- monoclinic CsH3Cd2S2O10 [C2/m]: HSE06+BSE binding energy of the lowest zero-momentum exciton 0.832 eV, BSE refractive index at 589 nm 1.753